DFT results

RbBiSeTe (R3m); PET-MAD-S 1.6 (machine-learned potential); Voigt–Reuss–Hill shear modulus 15.79 GPa; aggregate Young's modulus Y (VRH) 40.14 GPa; elastic modulus C<sub>11</sub> 50.72 GPa; elastic modulus C<sub>12</sub> 15.61 GPa; elastic modulus C<sub>13</sub> 20.47 GPa; elastic modulus C<sub>33</sub> 48.35 GPa
Zr<sub>4</sub>AgCu (P4/mmm); EAM (force field) (remark: doubtful: it relaxed to a cell whose proportions differ from the given one's by over 8%); Voigt–Reuss–Hill shear modulus 32.97 GPa; aggregate Young's modulus Y (VRH) 89.76 GPa; elastic modulus C<sub>11</sub> 124.4 GPa; elastic modulus C<sub>12</sub> 90.43 GPa; elastic modulus C<sub>13</sub> 104.5 GPa; elastic modulus C<sub>33</sub> 131.4 GPa
YCo<sub>2</sub>Ni<sub>2</sub>Sn (Cmmm); PET-OMat-S (machine-learned potential); Voigt–Reuss–Hill shear modulus 61.41 GPa; aggregate Young's modulus Y (VRH) 157.9 GPa; maximum zone-centre vibrational frequency of the computational cell 307.8 cm-1; energy relative to the composition-weighted average of YNi<sub>4</sub>Sn and YCo<sub>4</sub>Sn in their Cmmm forms 41.94 meV/atom; isotropic Poisson ratio (VRH) 0.285; speed of sound (longitudinal, polycrystalline) 5.042 km/s
Ni6Ga4AlSi (I4/mmm); MACE-MPA-0 (machine-learned potential); Voigt–Reuss–Hill shear modulus 36.82 GPa; aggregate Young's modulus Y (VRH) 102.5 GPa; elastic modulus C<sub>11</sub> 244.3 GPa; elastic modulus C<sub>12</sub> 86.46 GPa; elastic modulus C<sub>13</sub> 151.5 GPa; elastic modulus C<sub>33</sub> 160.2 GPa
Mg<sub>2</sub>Nb<sub>2</sub>Se<sub>7</sub> (C2/m); DFT (PBEsol); Voigt–Reuss–Hill shear modulus 8.24 GPa; aggregate Young's modulus Y (VRH) 22.75 GPa; isotropic Poisson ratio (VRH) 0.381; speed of sound (longitudinal, polycrystalline) 3.150 km/s; transverse wave speed c<sub>T</sub> in a polycrystalline solid 1.382 km/s; Θ<sub>D</sub> (elastic) 153.8 K
WGeSi (C2/m); SevenNet-l3i5 (machine-learned potential); Voigt–Reuss–Hill shear modulus 93.83 GPa; aggregate Young's modulus Y (VRH) 243.3 GPa; isotropic Poisson ratio (VRH) 0.296; speed of sound (longitudinal, polycrystalline) 5.467 km/s; transverse wave speed c<sub>T</sub> in a polycrystalline solid 2.941 km/s; Θ<sub>D</sub> (elastic) 400.7 K
ordered Mg<sub>0.5</sub>Hg<sub>0.5</sub>SnAs<sub>1.5</sub>P<sub>0.5</sub> (P1); MACE-MPA-0 (machine-learned potential); Voigt–Reuss–Hill shear modulus 14.57 GPa; aggregate Young's modulus Y (VRH) 39.86 GPa; maximum zone-centre vibrational frequency of the computational cell 332.8 cm-1; energy relative to the composition-weighted average of MgHgSn<sub>2</sub>As<sub>4</sub> and MgHgSn<sub>2</sub>P<sub>4</sub> in their I-4 forms 1.154 meV/atom; isotropic Poisson ratio (VRH) 0.368; speed of sound (longitudinal, polycrystalline) 3.621 km/s
IrCu2Al (P2/m); PET-OMAD-S (machine-learned potential); Voigt–Reuss–Hill shear modulus 75.56 GPa; aggregate Young's modulus Y (VRH) 199.5 GPa; isotropic Poisson ratio (VRH) 0.320; speed of sound (longitudinal, polycrystalline) 5.020 km/s; transverse wave speed c<sub>T</sub> in a polycrystalline solid 2.582 km/s; Θ<sub>D</sub> (elastic) 369.1 K
MgPb2S3 (Immm); DFT (PBEsol); Voigt–Reuss–Hill shear modulus 30.48 GPa; aggregate Young's modulus Y (VRH) 78.77 GPa; isotropic Poisson ratio (VRH) 0.292; speed of sound (longitudinal, polycrystalline) 4.024 km/s; transverse wave speed c<sub>T</sub> in a polycrystalline solid 2.181 km/s
Mg2ScZrAu2Ag2 (P-4m2); PET-OMat-S (machine-learned potential); Voigt–Reuss–Hill shear modulus 26.75 GPa; aggregate Young's modulus Y (VRH) 73.04 GPa; elastic modulus C<sub>11</sub> 137.2 GPa; elastic modulus C<sub>12</sub> 52.35 GPa; elastic modulus C<sub>13</sub> 81.15 GPa; elastic modulus C<sub>33</sub> 109.5 GPa
AlGeO<sub>3</sub> (P-31m); MACE-MPA-0 (machine-learned potential); Voigt–Reuss–Hill shear modulus 69.73 GPa; aggregate Young's modulus Y (VRH) 179.7 GPa; elastic modulus C<sub>11</sub> 280.1 GPa; elastic modulus C<sub>12</sub> 93.20 GPa; elastic modulus C<sub>13</sub> 69.69 GPa; elastic modulus C<sub>33</sub> 254.8 GPa
Ag<sub>2</sub>LuGaSe<sub>4</sub> (I-4); DFT (PBEsol); Voigt–Reuss–Hill shear modulus 10.28 GPa; aggregate Young's modulus Y (VRH) 29.08 GPa; elastic modulus C<sub>11</sub> 62.79 GPa; elastic modulus C<sub>12</sub> 50.70 GPa; elastic modulus C<sub>13</sub> 52.27 GPa